Task: estimate the RPBE//rev-vdW-DF2 result for loss of one H atom from adsorbed C2H5 to the surface, forming C2H4* and H*, on Si-terminated TaSi2(10-12) (remark: not checked against measurements).
Answer: reaction energy (each species adsorbed separately) 0.50 eV

Q: What does optB88-vdW//rev-vdW-DF2 give for the reaction Ti(cyclo[CCHCHCHCH])* → Ti* + cyclo[CCHCHCHCH]* on Si-terminated C54-TiSi2(111) (remark: this method puts whole depositions too far uphill; the surface itself rearranges)?
A: The reaction energy (each species adsorbed separately) is 1.43 eV.

Task: estimate the ωB97M-V//r2SCAN+rVV10 result for the ligand transfer F* + AlCl(CH3)2 → Cl* + AlF(CH3)2, which hands Cl to a top Al atom (originally bonded to 3 O and 3 F; already with 1 Cl in place of as many F) on fluorinated alpha-Al2O3(0001), 15.3 F/nm² (surface area of 1.37 nm² per cell) (remark: not checked against measurements; a surface atom is also pulled from its site; the product has a lower form).
Answer: reaction energy (from the separated reactants to the separated products) 2.06 eV and desorption energy of the gaseous product 1.59 eV

Q: What does r2SCAN+rVV10 give for the reaction [C2H3O2]* + MoCl5 → Cl* + [C2H3O2]MoCl4* at a full inhibitor layer of acetic acid (bound by AcOH + OH* → C2H3O2* + H2O; 3.9 per nm²), less one molecule per cell, on amorphous Ta2O5 with 4.7 OH per nm² (1.27 nm² cell) (remark: not checked against measurements; in the adsorbed product the ligand only bridges to the surface; one patch of a glass that a learned potential made; other bonds change too; the slab has a lower form)?
A: The reaction energy (from the separated reactants to the adsorbed products) is -1.46 eV.